Calculated properties

| compound | space group | case | theory | result |
|---|---|---|---|---|
| BaMnO2 | P3121 | transition: Néel | r2SCAN+U fit to orders, mean field | mean-field Néel temperature by the fit to orders 327 K |
| CoO₆RuSr₂ | Cmc2₁, orthorhombic | transition: Néel | r2SCAN+U fit to orders | mean-field Néel temperature by the fit to orders 107 K; Curie-Weiss temperature by the fit to orders 5 K |